Calculated properties

Hf2Ti4C3N3 (space group #5), B on the N site (site 2 of 3), site fraction 1/9 by r2SCAN (remark: doubtful) => substitutional energy 2.78 eV
ScSbSTe2, Ge on the Sb site in a sheet, x_Ge = 25% by PBE => thickness d from the bottommost to the topmost atom 6.876 Å, avg. dopant–NN distance (6 neighbors) 2.978 Å, per-atom area change ΔA/A_0 -2.018 %